{"formula": "zinc-blende GaP", "sg": "F-43m", "case": "vacancy of P, charge 0, spin 1/2, about Cs symmetry, nucleus: P with 4 Ga at 2.35 to 2.39 Å, 4.54 Å from the atom with the most spin, mean of 2 alike", "xc": "HSE06", "remark": "this charge is never the stable one", "net spin on the atom (in its Voronoi cell) [electrons]": 0.027, "net s spin on the atom (in its PAW sphere) [electrons]": 0.003, "net p spin on the atom (in its PAW sphere) [electrons]": 0.014, "net d spin on the atom (in its PAW sphere) [electrons]": 0.001}
{"formula": "4H-silicon carbide", "sg": "P63mc", "case": "complex formed by a substitutional P impurity at the Si site and a substitutional O impurity at the C site, 4H polytype, charge +2, spin 1/2, on the hexagonal site of C and the quasi-cubic site of Si, about Cs symmetry, nucleus: Si with 4 C at 1.87 to 1.92 Å, 3.09 Å from the atom with the most spin, mean of 2 alike", "xc": "PBEsol on HSE06 geometries", "net spin on the atom (in its Voronoi cell) [electrons]": 0.008}
{"formula": "ferroelectric orthorhombic hafnium oxide", "case": "complex formed by an O vacancy and a substitutional C impurity at the O site, charge -1, spin 1/2, on the O site with 3 Hf at a mean 2.10 Å and the O site with 4 Hf at a mean 2.18 Å, about C1 symmetry, nucleus: Hf with 5 O at 2.09 to 2.22 Å and 1 C at 2.10 Å, 3.91 Å from the atom with the most spin", "xc": "r2SCAN on HSE06 geometries", "remark": "this charge is never the stable one; the electron may be partly the host's own", "net spin on the atom (in its Voronoi cell) [electrons]": 0.134}
{"formula": "HfSiO4", "sg": "I41/amd", "case": "vacancy of O next to a vacancy of Si, charge -3, spin 1/2, about Cs symmetry, nucleus: Hf with 7 O at 1.98 to 2.37 Å, 3.64 Å from the atom with the most spin", "xc": "r2SCAN on HSE06 geometries", "net spin on the atom (in its Voronoi cell) [electrons]": 0.200}
{"formula": "silicon", "case": "complex formed by Cu in an interstitial position and substitutional Zn, charge 0, spin 1/2, about Cs symmetry, nucleus: Si with 4 Si at 2.35 to 2.36 Å, 3.81 Å from the atom with the most spin, mean of 2 alike", "xc": "DD-PBE0 on HSE06 geometries", "net spin on the atom (in its Voronoi cell) [electrons]": 0.016}
{"formula": "β-silicon nitride", "case": "substitutional Cr impurity at the Si site, charge +1, spin 1/2, about Cs symmetry, nucleus: Si with 4 N at 1.72 to 1.76 Å, 2.96 Å from the atom with the most spin, mean of 2 alike", "xc": "DD-PBE0 on HSE06 geometries", "net spin on the atom (in its Voronoi cell) [electrons]": 0.006}
{"formula": "low quartz (silica)", "case": "complex formed by Cu in an interstitial position and a substitutional B impurity at the Si site, charge +1, spin 1/2, about C1 symmetry, nucleus: Si with 4 O at 1.58 to 1.65 Å, 2.78 Å from the atom with the most spin", "xc": "r2SCAN on HSE06 geometries", "net spin on the atom (in its Voronoi cell) [electrons]": 0.001}
{"formula": "zinc-blende SiGe", "sg": "F-43m", "case": "interstitial Si, an ordered alloy, charge +1, spin 1/2, about C1 symmetry, nucleus: Si with 3 Ge at 2.35 to 2.49 Å and 1 Si at 2.41 Å, with the most spin", "xc": "r2SCAN on HSE06 geometries", "remark": "this charge is never the stable one; sensitive to the k-mesh", "net spin on the atom (in its Voronoi cell) [electrons]": 0.355}